Calculated properties

Q: What does r²SCAN+rVV10 give for the (0001) surface of ThNi3 in No. 166 (spin polarization neglected)?
A: The surface energy is 1.70 J/m².

Q: What does r2SCAN give for the (10-11) surface of Pb3HgRu4O14 in R-3m?
A: The surface energy is 0.90 J/m².

Task: estimate the r2SCAN result for the (02-21) surface of Si2AsH4 in No. 148.
Answer: surface energy 0.17 J/m²

Q: What does r2SCAN give for the (111) surface of YScCu4 in No. 216?
A: The surface energy is 1.39 J/m².

Task: estimate the r2SCAN result for the (110) surface of Ca2SnTe3 in No. 139.
Answer: surface energy 0.30 J/m²

Q: What does r2SCAN give for the (2-1-14) surface of Ni6V2O9 in No. 163?
A: The surface energy is 1.11 J/m².

Q: What does r2SCAN give for the (010) surface of Ti2Fe4AlSiH in No. 47 (spin polarization neglected)?
A: The surface energy is 2.49 J/m².

Task: estimate the r2SCAN result for the (110) surface of tetragonal iron(II) chromite (remark: may be polar).
Answer: surface energy 1.44 J/m²

Q: What does r²SCAN+rVV10 give for the (001) surface of Pb2WMoO8 in No. 82?
A: The surface energy is 0.51 J/m².

Task: estimate the r2SCAN result for the (10-10) surface of Lu3CuSiS7 in No. 173.
Answer: surface energy 0.66 J/m²

Q: What does r²SCAN+rVV10 give for the (010) surface of CsTaWO5F2 in No. 8?
A: The surface energy is 1.08 J/m².

Q: What does r2SCAN give for the (012) surface of Mn3NiGe3 in No. 62?
A: The surface energy is 1.28 J/m².

Q: What does PBEsol give for the (211) surface of ZrIr in Pnma?
A: The surface energy is 2.02 J/m².

Q: What does r²SCAN+rVV10 give for the (0001) surface of Rb6Bi7Te14 in P-3m1?
A: The surface energy is 0.23 J/m².

Q: What does r2SCAN give for the (105) surface of ThCr2Si2-type LaIr2Si2?
A: The surface energy is 1.63 J/m².

Q: What does r2SCAN give for the (110) surface of cubic perovskite strontium molybdate(IV)?
A: The surface energy is 1.43 J/m².

Task: estimate the r2SCAN result for the (01-13) surface of La4O4TeSe in No. 164.
Answer: surface energy 0.66 J/m²

Q: What does r2SCAN give for the (11-20) surface of LuCuSe2 in No. 156?
A: The surface energy is 0.68 J/m².

Task: estimate the r2SCAN result for the (120) surface of CaCdBe(SO4)F4 in No. 38.
Answer: surface energy 0.47 J/m²

Task: estimate the r2SCAN result for the (11-20) surface of ErMgPd in No. 189.
Answer: surface energy 1.10 J/m²

Q: What does r2SCAN give for the (001) surface of SmWN3 in No. 33 (remark: may be polar)?
A: The surface energy is 1.78 J/m².

Q: What does r²SCAN+rVV10 give for the (114) surface of In4PbBi3 in No. 140?
A: The surface energy is 0.48 J/m².

Task: estimate the r2SCAN result for the (100) surface of TaIrAu in No. 62.
Answer: surface energy 1.84 J/m²

Q: What does r2SCAN give for the (201) surface of Zn2PdO4 in No. 65?
A: The surface energy is 1.04 J/m².